First-principles data

5-layer stack of BN in Ab Bc Ab Ca Ac stacking, registry given bottom first, anions in caps / r2SCAN+rVV10 (remark: not checked against measurements) / mean on-site electrostatic potential of layer 5 with respect to that of layer 4 (layers labeled from the bottom): -27.0 mV / upward e⁻ transfer (layer 4 → layer 5): 0.15 ×10¹² cm⁻²
5-layer stack of MoS2 in AbA CaC BcB CaC AcA stacking, registry given bottom first, anions in caps / r2SCAN+rVV10 (remark: not checked against measurements) / mean on-site electrostatic potential of layer 5 with respect to that of layer 4 (layers labeled from the bottom): -8.6 mV / upward e⁻ transfer (layer 4 → layer 5): 0.05 ×10¹² cm⁻²
5-layer stack of WSe2 in AbA CaC AbA BaB AcA stacking, registry given bottom first, anions in caps / r2SCAN+rVV10 (remark: not checked against measurements) / mean on-site electrostatic potential of layer 5 with respect to that of layer 4 (layers labeled from the bottom): -53.8 mV / upward e⁻ transfer (layer 4 → layer 5): 1.49 ×10¹² cm⁻²
5-layer stack of WS2 in AbA BcB CbC BaB AcA stacking, registry given bottom first, anions in caps / r2SCAN+rVV10 (remark: not checked against measurements) / mean on-site electrostatic potential of layer 5 with respect to that of layer 4 (layers labeled from the bottom): -61.0 mV / upward e⁻ transfer (layer 4 → layer 5): 1.72 ×10¹² cm⁻²